Simulation summary

Crystal & Symmetry & Functional & Remark & Result \\
\hline
monoclinic ordered Mg$_{0.5}$Zn$_{0.5}$Se & Cm, #8 & MACE-MPA-0 (machine-learned potential) & - & shear modulus (Hill average) 20.63 GPa; Young's modulus (Hill average) 54.47 GPa; highest zone-centre vibration of the computed cell 274.7 cm⁻¹; Poisson's ratio (Hill average) 0.320; longitudinal speed of sound in a polycrystal 4.394 km/s; transverse speed of sound in a polycrystal 2.259 km/s \\
monoclinic Sr$_{6}$Se$_{2}$TeS$_{3}$ & Cm, #8 & PET-OMAD-S (machine-learned potential) & - & shear modulus (Hill average) 28.64 GPa; Young's modulus (Hill average) 71.03 GPa; highest zone-centre vibration of the computed cell 235.0 cm⁻¹; energy of mixing from Sr3SeTe2 and Sr3SeS2 in the P-3m1 structure 18.98 meV/atom; Poisson's ratio (Hill average) 0.240; longitudinal speed of sound in a polycrystal 4.405 km/s \\
orthorhombic La$_{2}$Rh$_{2}$In & Cmce, #64 & SevenNet-l3i5 (machine-learned potential) & doubtful: it relaxed to a cell whose proportions differ from the given one's by over 8% & shear modulus (Hill average) 13.95 GPa; Young's modulus (Hill average) 39.37 GPa; highest zone-centre vibration of the computed cell 174.5 cm⁻¹; Poisson's ratio (Hill average) 0.411; longitudinal speed of sound in a polycrystal 3.329 km/s; transverse speed of sound in a polycrystal 1.294 km/s \\
tetragonal ScRh$_{2}$Si$_{2}$ & I4/mmm, #139 & PET-OMAD-S (machine-learned potential) & - & shear modulus (Hill average) 76.44 GPa; Young's modulus (Hill average) 198.9 GPa; elastic constant C11 250.8 GPa; elastic constant C12 124.4 GPa; elastic constant C13 118.3 GPa; elastic constant C33 275.1 GPa \\
orthorhombic ordered In$_{0.5}$Ga$_{0.5}$As & Cmmm, #65 & r2SCAN meta-GGA & - & shear modulus (Hill average) 25.11 GPa; Young's modulus (Hill average) 65.94 GPa; Poisson's ratio (Hill average) 0.313; Vickers hardness (empirical estimate) 3.792 GPa; longitudinal speed of sound in a polycrystal 4.222 km/s; transverse speed of sound in a polycrystal 2.204 km/s \\
tetragonal RuNi$_{2}$Cu & P4/mmm, #123 & MACE-MPA-0 (machine-learned potential) & - & shear modulus (Hill average) 88.10 GPa; Young's modulus (Hill average) 228.6 GPa; elastic constant C11 310.5 GPa; elastic constant C12 107.7 GPa; elastic constant C13 154.3 GPa; elastic constant C33 239.5 GPa \\
orthorhombic Zn$_{3}$Se$_{2}$Te & F222, #22 & GGA-PBEsol & - & shear modulus (Hill average) 26.44 GPa; Young's modulus (Hill average) 69.10 GPa; Poisson's ratio (Hill average) 0.307; longitudinal speed of sound in a polycrystal 4.149 km/s; transverse speed of sound in a polycrystal 2.190 km/s; elastic Debye temperature 252.1 K \\
Ni6Co2Cu3Al & Immm & EAM (force field) & - & shear modulus (Hill average) 63.10 GPa; Young's modulus (Hill average) 165.4 GPa; highest zone-centre vibration of the computed cell 333.4 cm⁻¹; energy of mixing from Ni6Cu5Al and Ni6Co5Al in the Immm structure 5.737 meV/atom; Poisson's ratio (Hill average) 0.310; longitudinal speed of sound in a polycrystal 5.266 km/s \\